First-principles data

Q: What does r2SCAN meta-GGA give for cleavage through a sheet of Zr on Ir sites in the (111) plane of Ir [Fm-3m] (3.91 Zr per nm² or 1 per 4 primitive cells of the plane, neutral cell, cut between atomic planes 2.22 Å apart) (remark: not checked against measurements)?
A: The ideal work of separation to form two relaxed surfaces is 4.82 J/m².

Task: estimate the RPBE on rescaled r²SCAN geometries result for cleavage through a sheet of In on Mo sites in the (100) plane of Mo [Im-3m] (2.52 In per nm² or 1 per 4 primitive cells of the plane, neutral cell, cut between atomic planes 1.58 Å apart) (remark: not checked against measurements; may be of another magnetic state).
Answer: ideal work of separation to form two relaxed surfaces 4.79 J/m²